According to r2SCAN+rVV10, the (103) surface of KVCl6 [I-4] (remark: may be polar) has a surface formation energy of 0.20 J m-2. At the r2SCAN+U level, VCrCa₂O₆ [P2₁/c] shows a lowest optic-mode frequency ω_opt,min of 127 cm^-1. At the r2SCAN+rVV10 level, SnMg₂S₂Cl₄ [P-3m1] shows a D_calc of 3.05 g/cm³, an energy relative to competing phases of 2 meV/atom and a cohesive energy Ec of 3.71 eV/atom. According to HSE06, on the structure from r2SCAN+U, TiMgCu₂O₄ [P2/m] has an ε∞ (HSE06) of 5.40. According to r2SCAN+rVV10, Te₃Se₄ [C2/c] has a bulk modulus of 22 GPa. At the HSE06 level, ZrY₂BaTe₆ [P-31m] shows a calculated band gap Eg of 1.24 eV. According to Boltzmann equation in the hybrid HSE06, VAlO₄ [Cmcm] (temperature: 300) has a mean phonon thermal conductivity at 300 K from Boltzmann transport with the HSE06 hybrid functional of 20.67 W/mK, a smallest eigenvalue of the HSE06 κl tensor at 300 K of 17.2 W/mK, a lattice thermal conductivity anisotropy ratio κ_max/κ_min at 300 K (BTE, HSE06) of 1.43, an avg. phonon linewidth/frequency (300 K, BTE, HSE06) of 0.98 % and a wave-like tunneling fraction of κL at 300 K from the Boltzmann transport equation with HSE06 of 1.91 %. According to r²SCAN, ordered Ta₀.₅Nb₂.₅Sn [P-4m2] has a D_calc of 9.84 g/cm³, an energy relative to competing phases of 0 meV/atom, a cohesive energy Ec of 6.03 eV/atom and an electronic DOS g(EF) of 1.18 per eV per atom.